First-principles data

compound & symmetry & system & functional & result \\
\hline
Rb3CuGe4 & Pmmn & - & DFT-r2SCAN & heat of formation -0.24 eV atom⁻¹ \\
trigonal Cl6CsHgSb & P312 & - & r2SCAN+rVV10 & me* (DOS) 1.3 m0; electron effective density of states (Nc) at 300 K 3.6e+19 cm^-3; splitting between the lowest and second-lowest conduction bands 1.08 eV; hole effective mass 27 m0; effective hole mass for density of states calculations 25 m0; effective density of states in the valence band at 300 K 3.2e+21 cm^-3 \\
trigonal CaK3O9Pu2 & P-3m1 & - & r2SCAN shifted to the HSE06 gap & ordinary index no at 589 nm (E ⊥ c) 2.26; refractive index at 589 nm for light polarized along c 2.27 \\
Fr2Rb5O2Br3 & I4/mmm & - & DFT-HSE06 & calculated bandgap energy 1.76 eV \\
YSc4Ni5 & P4/mmm & - & DFT-r2SCAN & main component Vzz of the EFG tensor at Y -7.22 ×10²¹ V/m²; EFG asymmetry parameter η at the Y site 0.00 \\
BaPdZnSn2 & P4/nmm & - & DFT-r2SCAN & heat of formation -0.62 eV atom⁻¹ \\
Mn6O11F & P1 & - & r2SCAN+U shifted to the HSE06 gap & calculated onset–gap separation (E_onset − E_gap) 0.35 eV; threshold energy for direct absorption of 10 per micrometer 1.98 eV; direct-transition absorption coefficient α(589 nm) 29 per μm; ideal solar conversion efficiency of a 0.5 micron thick PV cell without phonon-assisted absorption 20.4 % \\
triclinic BiCdSb & P1 & Sb-121 Moessbauer spectrometry & r2SCAN+rVV10 & average Mössbauer isomer shift (IS) referenced to InSb -1.90 mm/s \\